Calculated properties

| formula | symmetry | system | theory | result |
|---|---|---|---|---|
| Cd2TeS | R3m | - | r²SCAN+rVV10 | mean atomic volume 29.6 Å3/atom |
| NaO₈Ta₃ | P2₁/c | - | r2SCAN meta-GGA | theoretical density 7.94 g/cm3; ΔE vs. competing phases 0 meV per atom; E_coh 6.99 eV/atom |
| Cs₄Fe₂O₅ | C2/c | - | r²SCAN+U | theoretical density 4.83 g/cm3; ΔE vs. competing phases -7 meV per atom |
| Au₆Bi₂Ca | P3m1 | - | r2SCAN meta-GGA | theoretical density 14.13 g/cm3; E_coh 3.27 eV/atom; Fermi-level density of states 0.29 per eV per atom |
| Be₈Cd₁₅O₂₄Ta | P1 | - | r2SCAN meta-GGA | magnetization M 0.00 Bohr magnetons per atom |
| ζ-niobium pentoxide | - | Sᵢ defect | r²SCAN, against HSE06's band edges | depth of the donor charge transition level from the CBM 1.23 eV |
| aluminum vanadate | P1̄ | (001)-oriented surface | r2SCAN meta-GGA | γ_surf 0.73 J m-2 |
| rubidium lead bromide | Cmcm | - | r²SCAN+rVV10 | theoretical density 5.00 g/cm3; ΔE vs. competing phases 8 meV per atom; E_coh 3.13 eV/atom |